DFT results

## tetragonal Ta2MnFeIr2Al2 (P-4m2)
LDA results
wavenumber of the lowest-lying optical phonon at the Brillouin zone centre (negative if imaginary): 107.6 cm-1

## RbCuGeF6 (P312)
r2SCAN results
wavenumber of the lowest-lying optical phonon at the Brillouin zone centre (negative if imaginary): -43.56 cm-1

## trigonal CaBSbO5 (P3121)
SevenNet-l3i5 (machine-learned potential) results
wavenumber of the lowest-lying optical phonon at the Brillouin zone centre (negative if imaginary): -111.6 cm-1

## ZnCd5S2Te4 (P3m1)
PBEsol results
wavenumber of the lowest-lying optical phonon at the Brillouin zone centre (negative if imaginary): 17.99 cm-1

## monoclinic Co3PdTe8 (C2/m)
PET-OMat-S (machine-learned potential) results
wavenumber of the lowest-lying optical phonon at the Brillouin zone centre (negative if imaginary): 53.94 cm-1

## CsLuCdS3 (Cmcm)
MACE-MPA-0 (machine-learned potential) results
wavenumber of the lowest-lying optical phonon at the Brillouin zone centre (negative if imaginary): 32.49 cm-1

## tetragonal CsKCa2As2 (P4mm)
PET-OMat-S (machine-learned potential) results
wavenumber of the lowest-lying optical phonon at the Brillouin zone centre (negative if imaginary): 43.60 cm-1

## triclinic C4H5N3Se (P-1), under 3 GPa pressure
rVV10 results
wavenumber of the lowest-lying optical phonon at the Brillouin zone centre (negative if imaginary): 50.00 cm-1

## tetragonal Li2HgSiSe4 (I-42m)
vdW-DF2 results
wavenumber of the lowest-lying optical phonon at the Brillouin zone centre (negative if imaginary): 40.63 cm-1

## Lu3NbO7 (Pnma)
MACE-MPA-0+D3(BJ) (machine-learned potential) results
wavenumber of the lowest-lying optical phonon at the Brillouin zone centre (negative if imaginary): 33.70 cm-1

## AgHg2InS4 (Cm)
PET-MAD-S 1.6 (machine-learned potential) results
wavenumber of the lowest-lying optical phonon at the Brillouin zone centre (negative if imaginary): 15.05 cm-1

## BaIn4P2 (C2/m)
PET-OMAD-S (machine-learned potential) results
wavenumber of the lowest-lying optical phonon at the Brillouin zone centre (negative if imaginary): 41.33 cm-1

## orthorhombic Ti3TaCo4Al4 (Pmm2)
EAM (force field) results
remark: doubtful: it relaxed to a cell whose proportions differ from the given one's by over 8%
wavenumber of the lowest-lying optical phonon at the Brillouin zone centre (negative if imaginary): 85.19 cm-1

## Y2Co2CSn2 (C2/m)
PET-OMat-S (machine-learned potential) results
wavenumber of the lowest-lying optical phonon at the Brillouin zone centre (negative if imaginary): 82.47 cm-1

## Al4Co5 (I4/mmm)
PBEsol results
wavenumber of the lowest-lying optical phonon at the Brillouin zone centre (negative if imaginary): -84.75 cm-1

## Sr3Ca3Ge10 (C2)
PET-OMat-S (machine-learned potential) results
wavenumber of the lowest-lying optical phonon at the Brillouin zone centre (negative if imaginary): 50.23 cm-1